According to PBEsol on HSE06 geometries, Ta on Ti's site in rutile TiO2 (P42/mnm) (charge 0, spin 1/2, about C2v symmetry, nucleus: Ti with 6 O at 1.86 to 2.03 Å, 2.86 Å from the atom with the most spin, the lower in isotropic coupling's size of 2 such) (remark: not checked against measurements; the defect's images may have set the spin's place) has a ⁴⁷Ti quadrupolar coupling constant of 22.0 MHz.